First-principles data

Formula & Symmetry & Case & Method & Remark & Result \\
\hline
tetragonal Ga$_4$NbVP$_2$O$_{16}$ & I-4 & - & GGA-PBEsol & - & CBM effective mass 5.46 mₑ \\
trigonal TaSn$_3$S$_8$ & P-3m1 & neutral Sn vacancy (site 2 of 2), 36-atom cell, chemical potentials of the pure elements & SG4 & doubtful: it includes the strain energy of another functional's geometry & formation energy 6.43 eV \\
GaAl3P2As2 & R3m & neutral Cu interstitial, 32-atom cell, from the pure elements & AM05 & doubtful: it includes the strain energy of another functional's geometry & formation energy 1.72 eV \\
tetragonal AuAsO$_4$ & I-4 & - & MACE-MPA-0 (machine-learned potential) & - & heat of formation -0.81 eV atom⁻¹ \\
tetragonal Sr$_4$As$_2$Te & I4$_1$/amd & neutral As vacancy, simulation box of 28 atoms & r²SCAN+rVV10 & doubtful & total spin magnetic moment of the cell 0.500 Bohr magnetons; max. atomic spin moment m$_s$ 0.015 Bohr magnetons \\
tetragonal ScRhAu$_2$ & I4/mmm & substitutional Hf impurity at the Sc site, 1 out of 9 & r²SCAN & - & DOS near E$_F$ (about ±0.4 eV) 0.384 states/eV per atom \\
hexagonal ScNi$_2$Sb(10-10) slab & P6$_3$/mmc & slab thickness = 7.2 Å & r²SCAN & - & DOS near E$_F$ (about ±0.2 eV) 0.649 states/eV per atom \\
trigonal Nb$_2$Se$_3$ & P3m1 & nanosheet, thickness of 3 layers & HISS & doubtful & E$_{vac}$ − E$_F$ 5.45 eV \\
rhombohedral Pt$_3$Cu$_4$(11-20) slab & R3m & slab thickness = 5.3 Å & HSE06 & - & DOS near E$_F$ (about ±0.2 eV) 0.405 states/eV per atom \\
orthorhombic Pd$_2$Ni(010) slab & Immm & slab thickness = 9.2 Å & r²SCAN+rVV10 & - & E$_{vac}$ − E$_F$ 4.89 eV \\
monoclinic Zn$_6$SeTe$_5$ & Cm & substitutional Al impurity at the Zn site (site 3 of 6), 1 out of 18 & r²SCAN+rVV10 & doubtful & substitutional energy 1.21 eV \\
trigonal GeSi$_3$C$_3$Sn & P3m1 & substitutional P impurity at the Si site (site 2 of 6), with 5.56% phosphorus & r²SCAN & - & lattice parameter along the a axis 3.395 Å; cell parameter along the c axis 22.67 Å; mean dopant–neighbour distance over the 3 closest atoms 2.256 Å; per-atom volume change ΔV/V$_0$ 0.484 % \\
tetragonal BaSrIn$_2$Al$_2$Te$_8$ & P422 & - & WC & - & calculated band gap 0.83 eV \\
tetragonal Hf$_2$VC$_3$(110) slab & I4/mmm & slab thickness = 9.0 Å & HSE12s+SOC & - & DOS near E$_F$ (about ±0.2 eV) 0.226 states/eV per atom \\
AuCu & I41/amd & (100) surface, 11.3 Å film & r²SCAN+D3(BJ)-ATM & - & surface energy γ 1.55 J m⁻² \\
hexagonal BaLaAu$_4$(11-20) slab & P6/mmm & slab thickness = 4.8 Å & SOGGA & - & E$_{vac}$ − E$_F$ 3.94 eV \\